Heusler Ni2HfAl (Fm-3m) | r²SCAN (remark: not checked against measurements) | share of the Fermi surface area (open sheets): 72 % | share of the Fermi surface area (closed electron pockets): 13 % | share of the Fermi surface area (closed hole pockets): 15 %
CoSn-type RhPb | r²SCAN (remark: not checked against measurements; the lattice has imaginary phonons at 295 K in one or more functionals) | share of the Fermi surface area (open sheets): 89 % | share of the Fermi surface area (closed electron pockets): 11 %
Al2CuMg (Cmcm) | r²SCAN (remark: not checked against measurements) | share of the Fermi surface area (open sheets): 80 % | share of the Fermi surface area (closed hole pockets): 20 %
cubic MgAg2Zn (Fm-3m) | r²SCAN (remark: not checked against measurements) | share of the Fermi surface area (open sheets): 86 % | share of the Fermi surface area (closed hole pockets): 14 %
half-Heusler MgAuSn (F-43m) | r²SCAN (remark: not checked against measurements) | share of the Fermi surface area (open sheets): 94 % | share of the Fermi surface area (closed hole pockets): 6 %
hexagonal WRh3 (P63/mmc) | r²SCAN (remark: not checked against measurements) | share of the Fermi surface area (open sheets): 71 % | share of the Fermi surface area (closed hole pockets): 26 % | share of the Fermi surface area (closed electron pockets): 3 %
hcp Ru (P63/mmc) | r²SCAN (remark: not checked against measurements) | share of the Fermi surface area (open sheets): 42 % | share of the Fermi surface area (closed electron pockets): 45 % | share of the Fermi surface area (closed hole pockets): 13 %
YCo2Si2 (I4/mmm) | r²SCAN (remark: not checked against measurements) | share of the Fermi surface area (open sheets): 65 % | share of the Fermi surface area (closed hole pockets): 32 % | share of the Fermi surface area (closed electron pockets): 3 %
D8m pentatungsten trisilicide | r²SCAN (remark: not checked against measurements) | share of the Fermi surface area (closed hole pockets): 39 % | share of the Fermi surface area (open sheets): 24 % | share of the Fermi surface area (closed electron pockets): 37 %
cubic Ni2NbAl (Fm-3m) | r²SCAN (remark: not checked against measurements; the lattice has imaginary phonons at 295 K in one or more functionals) | share of the Fermi surface area (closed electron pockets): 41 % | share of the Fermi surface area (closed hole pockets): 59 %
B2 MgAu (Pm-3m) | r²SCAN (remark: not checked against measurements) | share of the Fermi surface area (open sheets): 87 % | share of the Fermi surface area (closed hole pockets): 6 % | share of the Fermi surface area (closed electron pockets): 7 %
B20 RhSi (P213) | r²SCAN (remark: not checked against measurements) | share of the Fermi surface area (closed hole pockets): 51 % | share of the Fermi surface area (closed electron pockets): 48 %
orthorhombic Ga (gallium) (Cmcm) | r²SCAN (remark: not checked against measurements; the lattice has imaginary phonons at 295 K in one or more functionals) | share of the Fermi surface area (open sheets): 97 % | share of the Fermi surface area (closed electron pockets): 2 %
FeB-type titanium monosilicide (Pnma) | r²SCAN (remark: not checked against measurements) | share of the Fermi surface area (closed electron pockets): 57 % | share of the Fermi surface area (closed hole pockets): 43 %
ScCu2Si2 (I4/mmm) | r²SCAN (remark: not checked against measurements) | share of the Fermi surface area (open sheets): 81 % | share of the Fermi surface area (closed hole pockets): 19 %
L12 HfRh3 | r²SCAN (remark: not checked against measurements) | share of the Fermi surface area (closed hole pockets): 80 % | share of the Fermi surface area (closed electron pockets): 20 %
cubic zirconium mononitride | r²SCAN (remark: not checked against measurements) | share of the Fermi surface area (open sheets): 91 % | share of the Fermi surface area (closed electron pockets): 9 %
CrB-type calcium monosilicide | r²SCAN (remark: not checked against measurements) | share of the Fermi surface area (open sheets): 55 % | share of the Fermi surface area (closed electron pockets): 45 %
hcp rhenium | r²SCAN (remark: not checked against measurements; the lattice has imaginary phonons at 295 K in one or more functionals) | share of the Fermi surface area (open sheets): 72 % | share of the Fermi surface area (closed electron pockets): 8 % | share of the Fermi surface area (closed hole pockets): 19 %
cubic LiRuGa2 (Fm-3m) | r²SCAN (remark: not checked against measurements) | share of the Fermi surface area (open sheets): 47 % | share of the Fermi surface area (closed hole pockets): 22 % | share of the Fermi surface area (closed electron pockets): 30 %
hexagonal NbRh3 (P63/mmc) | r²SCAN (remark: not checked against measurements) | share of the Fermi surface area (open sheets): 79 % | share of the Fermi surface area (closed hole pockets): 15 % | share of the Fermi surface area (closed electron pockets): 5 %
C49 titanium disilicide | r²SCAN (remark: not checked against measurements) | share of the Fermi surface area (open sheets): 98 % | share of the Fermi surface area (closed electron pockets): 2 %
D022 TaPd3 (I4/mmm) | r²SCAN (remark: not checked against measurements) | share of the Fermi surface area (open sheets): 88 % | share of the Fermi surface area (closed hole pockets): 12 %
Cu2As (P4/nmm) | r²SCAN (remark: not checked against measurements) | share of the Fermi surface area (open sheets): 80 % | share of the Fermi surface area (closed hole pockets): 17 % | share of the Fermi surface area (closed electron pockets): 2 %
Hf2PbC (P63/mmc) | r²SCAN (remark: not checked against measurements) | share of the Fermi surface area (open sheets): 95 % | share of the Fermi surface area (closed electron pockets): 4 %
tetragonal CaZn2Al2 (I4/mmm) | r²SCAN (remark: not checked against measurements) | share of the Fermi surface area (open sheets): 82 % | share of the Fermi surface area (closed hole pockets): 17 %
orthorhombic ZrIr (Cmcm) | r²SCAN (remark: not checked against measurements) | share of the Fermi surface area (open sheets): 87 % | share of the Fermi surface area (closed hole pockets): 13 %
C15 Al2Ca | r²SCAN (remark: not checked against measurements) | share of the Fermi surface area (closed electron pockets): 37 % | share of the Fermi surface area (closed hole pockets): 64 %
half-Heusler MgNiSb | r²SCAN (remark: not checked against measurements) | share of the Fermi surface area (open sheets): 90 % | share of the Fermi surface area (closed hole pockets): 10 %
tetragonal LiBi (P4/mmm) | r²SCAN (remark: not checked against measurements) | share of the Fermi surface area (open sheets): 80 % | share of the Fermi surface area (closed hole pockets): 20 %
β-dimolybdenum nitride | r²SCAN (remark: not checked against measurements; the lattice has imaginary phonons at 295 K in one or more functionals) | share of the Fermi surface area (open sheets): 55 % | share of the Fermi surface area (closed electron pockets): 38 % | share of the Fermi surface area (closed hole pockets): 8 %
CaPd5 (P6/mmm) | r²SCAN (remark: not checked against measurements) | share of the Fermi surface area (open sheets): 90 % | share of the Fermi surface area (closed hole pockets): 8 % | share of the Fermi surface area (closed electron pockets): 2 %